{"formula": "AuIn4", "sg": "Ccce", "xc": "MACE-MPA-0 (machine-learned potential)", "formation energy [eV atom⁻¹]": -0.12}
{"formula": "Sr2MgH6", "case": "(10-10) thin film, film thickness ~9 Å, plane indexed on the ordered lattice, Cl replacing the outermost H atoms", "xc": "GGA-PBEsol", "electron affinity χ [eV]": 1.86}
{"formula": "Ge2Si5C", "sg": "I-4", "case": "neutral Ge-on-C antisite, 32-atom cell", "xc": "WC", "theoretical energy gap between occupied and unoccupied states [eV]": 0.000}
{"formula": "YInSiGeO7", "sg": "P1", "xc": "GGA-PBEsol", "theoretical band-gap energy [eV]": 3.03}
{"formula": "GaP", "case": "(10-10) thin film, ca. 10 Å thick, outermost phosphorus exchanged for antimony", "xc": "AM05", "remark": "doubtful", "D(E) averaged from about 0.2 eV below to about 0.2 eV above EF [states/eV per atom]": 0.110}
{"formula": "AlTaO4", "sg": "C2/m", "case": "(110) facet, 3.6 Å thick film", "xc": "HSE06@PBE", "electron affinity χ [eV]": 2.58}
{"formula": "InSe", "case": "2D sheet", "xc": "r²SCAN", "electron affinity χ [eV]": 3.61}
{"formula": "NiPt", "sg": "R-3m", "case": "(10-10) facet, 4.7 Å thick film", "xc": "GGA-PBE", "mean NN distance [Å]": 2.491, "geometric slab thickness excluding atomic radii [Å]": 4.284, "minimum distance between any two atoms [Å]": 2.446}
{"formula": "Ba3ZrTi2O9", "sg": "Cmm2", "case": "neutral Ba vacancy (site 2 of 2), calculated in a cell of 30 atoms", "xc": "GGA-PBEsol", "mean radial shift ⟨Δr⟩ of the defect's first neighbours (negative if inward) [Å]": 0.074, "maximum host-atom displacement Δr_max [Å]": 0.097}
{"formula": "In4As2PSb", "sg": "I-4", "xc": "MACE-MPA-0 (machine-learned potential)", "speed of sound (longitudinal, polycrystalline) [km/s]": 3.852, "S-wave velocity of the polycrystalline material [km/s]": 1.957, "Debye temperature (elastic) [K]": 209.5}
{"formula": "Sc3GaN4", "sg": "P4/mmm", "case": "neutral Ga-on-Sc antisite (site 2 of 2), relative to the pure elements, supercell of 32 atoms", "xc": "r²SCAN", "ΔEf [eV]": 4.51}
{"formula": "SiO2", "sg": "I41/amd", "case": "(100) facet, 7.1 Å thick film", "xc": "GGA-PBE", "mean NN distance [Å]": 1.708, "geometric slab thickness excluding atomic radii [Å]": 5.506, "minimum distance between any two atoms [Å]": 1.634}
{"formula": "Cd3Zn2S3Se2", "sg": "R3m", "case": "(11-20) facet, 4.1 Å thick film", "xc": "SCAN", "theoretical band-gap energy [eV]": 2.56}
{"formula": "GeSi2", "sg": "P3m1", "case": "(11-20) facet, H-capped slab of thickness 5.8 Å", "xc": "HSE", "theoretical minimum direct band gap [eV]": 2.155}
{"formula": "In3GaAlP5", "sg": "R3m", "xc": "SevenNet-0 (machine-learned potential)", "G_Hill [GPa]": 27.87, "modulus of elasticity (Hill average) [GPa]": 72.89, "C11 [GPa]": 103.1, "C12 [GPa]": 44.77, "C13 [GPa]": 41.49, "C33 [GPa]": 106.7}
{"formula": "CoPdNi", "sg": "P3m1", "case": "(11-20) surface, 6.5 Å film", "xc": "vdW-DF2", "magnetic moment per atom [μB per atom]": 0.96}
{"formula": "InGa2Al2N5", "sg": "R3m", "xc": "DFT-LDA", "theoretical widest gap in the density of states around EF [eV]": 1.016, "theoretical energy gap between occupied and unoccupied states [eV]": 1.016}
{"formula": "Fe2CoMn", "sg": "P4/mmm", "case": "(110) surface, 5.9 Å film", "xc": "MEAM (force field)", "surface energy [J/m²]": 2.06}
{"formula": "alpha-berlinite (AlPO4)", "xc": "LAK", "theoretical band-gap energy [eV]": 6.04, "measured": "AlPO4 (phase not stated): optical gap = 8.1 eV"}
{"formula": "RbZrFeAs2", "sg": "I-4m2", "xc": "MACE-MPA-0 (machine-learned potential)", "remark": "doubtful: it relaxed to a cell whose proportions differ from the given one's by over 8%", "G_Hill [GPa]": 13.51, "modulus of elasticity (Hill average) [GPa]": 34.96, "C11 [GPa]": 46.80, "C12 [GPa]": 20.18, "C13 [GPa]": 18.06, "C33 [GPa]": 48.54}
{"formula": "Ge4SnSiN8", "sg": "Pm", "xc": "r²SCAN+rVV10", "remark": "doubtful: it includes the strain energy of another functional's geometry", "formation energy [eV atom⁻¹]": -0.32}
{"formula": "HgZn3Te4", "sg": "Cm", "xc": "GGA-PBEsol", "volume per atom [Å³/atom]": 29.5}
{"formula": "Be2ZnF6", "sg": "C222", "xc": "r²SCAN", "density [g/cm3]": 2.453, "mean NN distance [Å]": 1.584, "a [Å]": 5.000, "length of lattice vector b [Å]": 9.360, "lattice constant c [Å]": 5.712, "average distance from Be to its 4 nearest neighbors [Å]": 1.545}
{"formula": "Li2CdZnP2", "sg": "R3m", "case": "neutral P vacancy (next to 3 Cd, 4 Li and 1 Zn), relative to the pure elements, supercell of 24 atoms", "xc": "PET-OMat-S (machine-learned potential)", "ΔEf [eV]": 1.96}